With DFT (r2SCAN), we obtain for O bound to the Ni vacancy in NiSi2 (nickel disilicide) (space group Fm-3m, no. 225) (O next to 2 Si) a vibrational energy ħω of O in the fixed host (lowest of three modes) of 23 meV, a vibrational energy ħω of O in the fixed host (middle of three modes) of 64 meV and a vibrational energy ħω of O in the fixed host (highest of three modes) of 94 meV.